formula; symmetry; case; functional; theoretical minimum vertical band gap [eV]; experimental value
wurtzite MgTe; P63mc; (11-20)-plane biaxial strain: +1.6%; r2SCAN+rVV10; 2.939; unstrained MgTe (β, wurtzite, P63mc): band gap = 3.49 eV (direct)
orthorhombic SnO; Pmn21; -; rev-vdW-DF2; 2.066; SnO (P4/nmm): smallest direct gap = 2.27 eV